Computed values

DFT (r2SCAN) predicts that a copper substitutional on manganese in KMn2As2 (space group #139) (1/10 substitution) has an electronic density of states near the Fermi level (within about 0.4 eV) of 0.463 states/eV per atom, a spin polarization near the Fermi level of 8.14 %, a total spin moment per cell of 2.375 μB and a largest atomic spin magnetic moment of 3.654 μB.